Simulation summary

crystal  symmetry  method  result
WPO4N  Pmc21  r2SCAN  theoretical density 5.28 g/cm^3; formation energy with respect to competing phases 85 meV atom⁻¹; cohesive energy 5.77 eV/atom
BiMgTe2I  C2/m  r2SCAN  calculated minimum direct band gap 1.80 eV
Ru3SnC  Pm-3m  r2SCAN  width of the hyperbolic energy window 0.00 eV; C* 6; color coordinate L* 80; a* value 4; color coordinate b* -5; minimum plasma energy over polarizations 3.61 eV
LuMgRhPt  F-43m  PBEsol  magnetic moment per atom 0.00 μ_B/atom
Rh3InPb2  P-6m2  PBEsol  minimum directional plasma frequency 2.37 eV; intraband plasma frequency maximised over crystal directions 6.53 eV; square root of the Fermi-surface average of v_F² 5.00 10⁵ m/s; product of bulk resistivity and electron mean free path 15.6 10⁻¹⁶ Ω m²; resistivity–mean free path product along the most favorable axis 6.7 10⁻¹⁶ Ω m²; ρλ figure of merit along the least favorable axis 46.5 10⁻¹⁶ Ω m²
Li6PdSi2  P3m1  r2SCAN  magnetic moment per atom 0.00 μ_B/atom
LiPt  Pm-3m  r2SCAN  theoretical density 13.43 g/cm^3; cohesive energy 4.14 eV/atom; density of states at the Fermi level 0.329 per eV per atom
GaTe4(NH2)  P1  HSE06+D3  calculated band-gap energy 1.42 eV